Simulation summary

r2SCAN's bands fitted to HSE06's (with spin-orbit coupling) predicts that PbSnS₂ (space group P2₁/m) (temperature: 600, bands: hse06, carriers: electrons, doping: 19) has an energy gap E_g of the band structure used, at the HSE06+SOC level of 1.29 eV.

r2SCAN's bands fitted to HSE06's (with spin-orbit coupling) predicts that Ba3(AsO4)2 (space group R-3m) (temperature: 900, bands: hse06, carriers: electrons, doping: 19) has an energy gap E_g of the band structure used, at the HSE06+SOC level of 6.27 eV.

r2SCAN's bands fitted to HSE06's (with spin-orbit coupling) predicts that Ba3BiN (space group P63/mmc) (temperature: 900, bands: hse06, carriers: holes, doping: 19) has an energy gap E_g of the band structure used, at the HSE06+SOC level of 1.02 eV.

r2SCAN's bands fitted to HSE06's (with spin-orbit coupling) gives MgAgSb (space group I-4c2) (temperature: 900, bands: hse06, carriers: holes, doping: 19) an energy gap E_g of the band structure used, at the HSE06+SOC level of 0.32 eV.

r2SCAN's bands fitted to HSE06's (with spin-orbit coupling) predicts that BiScGe2Te6 (space group R3) (temperature: 600, bands: hse06, carriers: electrons, doping: 19) has an energy gap E_g of the band structure used, at the HSE06+SOC level of 1.44 eV.

r2SCAN's bands fitted to HSE06's (with spin-orbit coupling) gives NaLi₂Bi (space group Fm3̄m) (temperature: 300, bands: hse06, carriers: electrons, doping: 19) an energy gap E_g of the band structure used, at the HSE06+SOC level of 0.21 eV.

r2SCAN's bands fitted to HSE06's (with spin-orbit coupling) predicts that Rb₂TlGaSn₄ (space group Cc) (temperature: 600, bands: hse06, carriers: holes, doping: 19) has an energy gap E_g of the band structure used, at the HSE06+SOC level of 0.36 eV.

r2SCAN's bands fitted to HSE06's (with spin-orbit coupling) gives AuAlGeTe4 (space group I-4) (temperature: 600, bands: hse06, carriers: holes, doping: 19) an energy gap E_g of the band structure used, at the HSE06+SOC level of 0.66 eV.

r2SCAN's bands fitted to HSE06's (with spin-orbit coupling) gives Sr₂AuSb (space group Fm3̄m) (temperature: 300, bands: hse06, carriers: electrons, doping: 19) an energy gap E_g of the band structure used, at the HSE06+SOC level of 0.70 eV.

r2SCAN's bands fitted to HSE06's (with spin-orbit coupling) predicts that MgZn₃Sb₄ (space group P2₁) (temperature: 900, bands: hse06, carriers: holes, doping: 19) has an energy gap E_g of the band structure used, at the HSE06+SOC level of 0.68 eV.

r2SCAN's bands fitted to HSE06's (with spin-orbit coupling) gives Bi₄Se₃S₃ (space group Pmc2₁) an energy gap E_g of the band structure used, at the HSE06+SOC level of 1.11 eV.

r2SCAN's bands fitted to HSE06's (with spin-orbit coupling) gives Sr2CdSb2 (space group Cmc21) (temperature: 600, bands: hse06, carriers: holes, doping: 19) an energy gap E_g of the band structure used, at the HSE06+SOC level of 0.97 eV.

r2SCAN's bands fitted to HSE06's (with spin-orbit coupling) gives AgZn2BO4 (space group I-42m) an energy gap E_g of the band structure used, at the HSE06+SOC level of 2.09 eV.

r2SCAN's bands fitted to HSE06's (with spin-orbit coupling) gives CuAsTeSe (space group Pnma) (temperature: 600, bands: hse06, carriers: electrons, doping: 19) an energy gap E_g of the band structure used, at the HSE06+SOC level of 0.85 eV.

r2SCAN's bands fitted to HSE06's (with spin-orbit coupling) gives TlBiS₄ (space group Pcca) (temperature: 900, bands: hse06, carriers: electrons, doping: 19) an energy gap E_g of the band structure used, at the HSE06+SOC level of 0.51 eV.

r2SCAN's bands fitted to HSE06's (with spin-orbit coupling) gives NaCuSb₂ (space group Pna2₁) (temperature: 900, bands: hse06, carriers: electrons, doping: 19) an energy gap E_g of the band structure used, at the HSE06+SOC level of 0.65 eV.